{"formula": "Ti3Ni7", "sg": "No. 12", "xc": "r2SCAN", "V/N [Å^3/atom]": 11.8}
{"formula": "ZrF", "sg": "No. 225", "case": "no spin", "xc": "r2SCAN", "V/N [Å^3/atom]": 14.5}